Interstitial Hf (charge +2; 1.0 Å into the amorphous SiO2 from the interface; nearest its centre are Hf at 0.0 Å, O at 2.0 Å and O at 2.0 Å) in a stack of monoclinic HfO2(001) slab supported on non-crystalline SiO2 was studied in PBEsol on HSE06 geometries (remark: atoms' shifts narrowly missed their lab check; one small model of the interface; includes a wider rearrangement of the stack; atoms move off their sites), where its defect-induced Si 2p core-level binding-energy shift without final-state effects, for an individual atom 3.1 Å from the defect centre equals 1.27 eV, its defect-induced Hf 4f core-level binding-energy shift without final-state effects, for an individual atom 3.3 Å from the defect centre equals 0.36 eV, its defect-induced Si 2p core-level binding-energy shift without final-state effects, for an individual atom 3.3 Å from the defect centre equals -0.38 eV, its defect-induced Hf 4f core-level binding-energy shift without final-state effects, for an individual atom 3.4 Å from the defect centre equals 0.74 eV, its defect-induced O 1s core-level binding-energy shift without final-state effects, for an individual atom 3.4 Å from the defect centre equals 0.45 eV and its defect-induced Hf 4f core-level binding-energy shift without final-state effects, for an individual atom 3.5 Å from the defect centre equals 0.74 eV.
the reaction Ni(acac)2* → Ni(CH3C(O)CC(CH3)O)(acac)* + H* on Al/Ni-terminated NiAl(110) precovered with 1.2 acac per nm² (1.64 nm² cell, acac: acetylacetonate) was studied in harmonic transition-state theory on optB88-vdW//rev-vdW-DF2 (remark: the same calculation in rev-vdW-DF2 missed its lab check on clean surfaces' barriers; may be too fast, as any rise to the separated fragments isn't counted), where its 200 °C forward rate constant, log10(k/s⁻¹) equals -5.0, its 300 °C forward rate constant, log10(k/s⁻¹) equals -2.2 and its 400 °C forward rate constant, log10(k/s⁻¹) equals -0.3.
Within HSE06 on r2SCAN+rVV10 geometries, a free-standing (100) film of 2 cation layers cut from rutile (P42/mnm) TiO2 (bare) (remark: not checked against measurements; the film left that phase as it relaxed, and what it became depends on the search) is found to have a slab energy in excess of the bulk crystal divided by the total area of both surfaces of 0.692 J m⁻² and an absolute difference in E_vac between the top and bottom surfaces of 0.00 eV.
Within r²SCAN, sigma-5 (210)[001] symmetric tilt grain boundary in fcc Cu with Pd impurity (site of lowest segregation energy, one solute atom per 0.86 nm²) is found to have a shortest Pd-Cu distance from the solute of 2.65 angstrom, an atoms-in-molecules (AIM) charge of the Pd solute atom of -0.35 e and a Voronoi atomic volume of segregated Pd of 13.9 Å3.
the solution-phase reaction CH3C(O)OOH + SiH2F(GeH3) → CH3COOH + SiHF(OH)(GeH3) (solvent: water) (in pure water, 1 M undissociated molecules, continuum solvation only) was studied in ωB97M-V/SMD//B3LYP-D4 (remark: checked against only a few measurements), where its ΔG at 25 °C equals -443.1 kJ mol⁻¹ and its electronic energy change of the reaction equals -451.9 kJ mol⁻¹.
Al on Si's site next to Au on Si's site in diamond cubic Si (Fd-3m) (net spin 2 μB at charge 0 and 1 μB at charge -1) was studied in DD-r2SCAN + one-dimensional multiphonon theory with HSE06 coupling (remark: the spin is unsure; from an extrapolated curve; other routes probably dominate; such values missed their lab check badly, and real capture can be far faster), where its direct multiphonon electron capture cross-section at 300 K, charge state 0 equals 2.2e-21 cm² and its hole-capture cross section of the -1 charge state at 300 K, direct multiphonon process equals 8.6e-19 cm².
an oxygen vacancy in an Pt(111)/m-HfO2(010)/Pt(111) electrode stack (site in the monoclinic-phase HfO2 film with 3 Hf bonds, 4.5 Å from the electrode's outermost plane at interface 2, 9.4×10¹³ cm⁻²) was studied in LAK (remark: one site in one model; run without spin), where its number of electrons transferred from the defect to the electrode (Bader) equals 0.92.
Within B2GP-PLYP-D3(BJ)//ωB97X-D3(BJ), the gas-phase dissociative electron attachment e⁻ + Ru(chd) → Ru⁻ + chd (chd: 1,3-cyclohexadiene) (remark: not checked against measurements; an atom's spin-orbit lowering may be too small) is found to have a thermodynamic energy threshold E_thr at 0 K of 1.76 eV.
NO/a-SiO2 (dried surface, strained exposed Si, 1.4 free OH nm⁻²) (adsorbed as the whole molecule, 0.69 per square nanometre) was studied in ωB97M-V//r2SCAN+rVV10 (remark: the same calculation in r2SCAN+rVV10 missed its lab check; one small patch, and a learned potential made the glass; the surface is metastable, as it has a lower form), where its binding energy to the surface (negative if bound) equals -0.24 eV.
The (101) surface of Mo5Si3 (I4/mcm) (outer planes as cut: Mo/MoSi/Mo/Si at depths of 0.0/0.1/0.2/0.5 Å, axes: 9.7 × 9.7 × 4.9 Å) was studied in optB88-vdW//rev-vdW-DF2 (remark: not checked against measurements), where its E_surf (at mid-range chemical potentials) equals 2.9 J m⁻².
Within r2SCAN+rVV10, CoCp2 adsorbed on bare Ir(111) (adsorbed as the whole molecule, 0.98 per square nanometre) (remark: partly dissociated, with a bond stretched by over 18%) is found to have an E_def,surf of 0.68 eV, an E_def(adsorbate) of 6.71 eV, an interaction energy between the deformed adsorbate and the deformed surface of -9.68 eV and a dispersion component of the adsorption energy from the nonlocal correlation functional of -1.22 eV.
Within r2SCAN ΔSCF, an In atom (with a share of the trapped electrons; neighbours O at 2.18, 2.19, 2.23 and 2.34 Å; nearest metal Ga at 2.60 Å; 2.74 Å from the defect) at interstitial H (charge -1; as a hydroxyl; nearest metals Ga at 2.4 Å, Ga at 2.4 Å, Ga at 2.5 Å, In at 2.7 Å and In at 2.9 Å) in amorphous multicomponent oxide with In, Ga and Zn cations in a mole ratio of 1:4:1 (remark: not checked against measurements; a learned potential made the glass; metals trap two of the electrons, and in HSE06 such forms are almost never as stable as charge +1; includes a lasting rearrangement of the glass; without the cell's charged background, about 0.2 eV higher per unit of positive charge) is found to have an In 3d XPS binding energy shift vs. the mean over In atoms in the defect-free film of -0.06 eV.
Within RPBE on r2SCAN+rVV10 geometries, a shorted metal-ferroelectric-metal structure of Pca2_1 Hf0.5Zr0.5O2(001) with W(110) as top and bottom electrodes (8 cation planes thick, ordered alloy, bcc W strained to fit the film, abrupt single-domain model, polarization counted from cubic fluorite, with Ta in place of all the outermost cations and 1/2 O added for each outermost cation at its top interface) (remark: not checked against measurements) is found to have an interface-averaged electron Schottky barrier in the up-polarized state minus that in the down-polarized state of -0.55 eV and a ΔE (P_up state minus P_down state) of -0.16 J m⁻².
Within PBE0-D3(BJ)//ωB97X-D3(BJ), the dipolar dissociation (DD) channel e⁻ + HC3N → [NCCC]⁻ + H⁺ + e⁻ (gas phase) (parent molecule: cyanoacetylene) (remark: not checked against measurements) is found to have a thermodynamic energy threshold E_thr at 0 K of 15.04 eV.
dissociative electron attachment to gas-phase RhO(OH)2 forming OH⁻ and RhO(OH) was studied in PBE0-D3(BJ)//ωB97X-D3(BJ) (remark: not checked against measurements), where its thermodynamic energy threshold E_thr at 0 K equals 1.41 eV.
The removal of one surface atom as ZrF4(g) on rearranged form of fluorinated monoclinic ZrO2(-111), with F, after replacing 3.0 O per nm² by 2 F each (1.33 nm² cell) was studied in r2SCAN+rVV10 (remark: not checked against measurements; a rebuilt layer, which a real surface needn't reach; an upper bound), where its energy of removal at the most favourable site found, using surface ligands where any are needed equals 2.61 eV.
Within ωB97M-V//ωB97X-D3(BJ), gaseous BH2Br (name: bromoborane) (remark: not checked against measurements) is found to have an electron affinity at the fixed neutral geometry of 0.01 eV, an adiabatic electron affinity (AEA) of 0.21 eV and a vertical electron detachment energy of the anion of 0.76 eV.
AlH2(N(CH3)2)* → AlH2* + N(CH3)2* on the Al-terminated RuAl(100) surface was studied in harmonic transition-state theory on optB88-vdW//rev-vdW-DF2 (remark: the same calculation in rev-vdW-DF2 missed its lab check on barriers), where its 200 °C forward rate constant, log10(k/s⁻¹) equals 1.6, its 300 °C forward rate constant, log10(k/s⁻¹) equals 3.6, its 400 °C forward rate constant, log10(k/s⁻¹) equals 5.0, its log10 of the reverse rate coefficient in s⁻¹ per surface site at 300 °C, for unit coverages of the reacting species equals 9.4 and its log10 of the reactive sticking coefficient at 300 °C equals 0.0.
A Br atom (bonded to Ga of the surface) of reacted HBr (split into Br (on Ga) and H (on N)) on bare GaN(10-10) surface (adsorbate coverage of 1.01 per nm²) was studied in PBEsol ΔSCF on r2SCAN+rVV10 geometries (remark: its lab check passed, but had no case like this; other products may be lower), where its binding energy E_b of the bromine 3d5/2 level with respect to the vacuum level of the surface without adsorbates (calibrated to one measured line) equals 73.76 eV.
gaseous AlMe2(OPh)⁻ (doublet, anion of: dimethyl(phenoxo)aluminium) was studied in ωB97X-D3(BJ), where its ZPE correction equals 4.494 eV.
Within PBEsol on r2SCAN geometries, W migration by the vacancy mechanism in RuTi (Pm-3m) (on Ti's site, paired with a vacancy of Ti, rich limits set by the pure elements or spontaneous vacancies, ignoring other compounds) (remark: the same calculation in r2SCAN missed its lab check; diffusion in real samples may be far faster) is found to have a diffusion activation energy at the equilibrium vacancy concentration under Ru-rich conditions of 5.70 eV and a diffusion activation energy at the equilibrium vacancy concentration under Ti-rich conditions of 7.21 eV.
An O atom (neighbours Ga at 1.85 Å (which has 4 O), Zn at 1.91 Å (4 O), Zn at 1.97 Å (4 O)) in melt-quenched amorphous InGaZnO4 (quench rate 270 K/ps) (quenched sample no. 1, free of defects, convolved with a 1 eV broadening function, energies calibrated on the observed peak of ZnO) was studied in LAK with a full core hole on r2SCAN geometries (remark: such values missed their lab check; a learned potential made the glass), where its O K-edge absorption onset at a cross section of 0.25 Mb equals 531.53 eV, its O K-edge XAS centroid (528–548 eV) equals 538.30 eV, its energy of the 1st of 2 peaks in the oxygen K-edge X-ray absorption spectrum equals 535.4 eV and its energy of the 2nd of 2 maxima in the oxygen K-edge X-ray absorption spectrum equals 540.7 eV.
Within ωB97M-V/SMD//B3LYP-D4, Si–O bond cleavage in Si(OH)3-OSi(OH)3 (SiO2 cluster model) by acetic acid in aqueous solution (microsolvated by 3 extra waters, 1 mol/L etchant, associative route) (remark: this method missed its lab check) is found to have a ΔG‡ at 25 °C (maximum rise in G from the reactants or any prior minimum) of 72.8 kJ mol⁻¹, a log10 of the Eyring rate constant per bond (s⁻¹) at 25 °C and 1 M etchant of 0.0 and a dilute-limit log k at 25 °C (k = second-order Eyring rate constant per bond in M⁻¹ s⁻¹) of 0.0.
The reaction O-H* + O-ZrCl3* → (O)2ZrCl2* + HCl (later ligand exchange; following O-H* + ZrCl4 → O-ZrCl3* + HCl; the grafted Zr is bonded to one O and two OH of the surface) on hydroxylated (0001) surface of α-Al2O3 with a bridging OH density of 15.3 nm⁻² (A = 1.37 nm² per surface cell) was studied in transition-state theory on HSE06-D3(BJ)//r2SCAN+rVV10 (remark: r2SCAN+rVV10 missed its lab check on barriers; other bonds change too; the products lie above the transition state), where its log10 k (k in s⁻¹) at 100 °C equals -7.5, its log10 k (k in s⁻¹) at 200 °C equals -3.1, its log10 k (k in s⁻¹) at 300 °C equals -0.2 and its log10 k (k in s⁻¹) at 400 °C equals 1.8.